Formula & Case & Functional & Remark & Final-state (screening) contribution to the Zn 2p3/2 binding energy shift from the substrate line [eV] \\
\hline
hydroxyl-covered wurtzite-type ZnO(0001) bearing 5.6 bridge-bonded OH groups per square nanometer & surface Zn atom (bonded to 4 O; 1.3 Å below the adsorbate-free surface's top heavy atom; one of 2 alike) beside reacted iPrOH (split into C3H7O (on Zn) and H (on O)), at a coverage of 0.92/nm² & r2SCAN ΔSCF on r2SCAN+rVV10 geometries & the slab has an unscreened polarization field; other products may be lower & 0.20 \\